Calculated properties

Within GAM, the (10-10) surface of Ga2AlAs3 in P31m (18.0 Å film) is found to have a computed energy band gap of 1.20 eV.
a (001)-oriented Fe2Ge surface in I4/mmm (11.6 Å thick film) was studied in HSE06 hybrid DFT, where its computed energy band gap equals 0.00 eV.
Within HISS, a (11-20)-oriented ScAuIn surface in P-6m2 (7.0 Å thick film) is found to have a computed energy band gap of 0.00 eV.
a (10-11)-oriented Ba2Sr7 surface in P-3m1 (10.5 Å thick film) was studied in TASK, where its computed energy band gap equals 0.00 eV.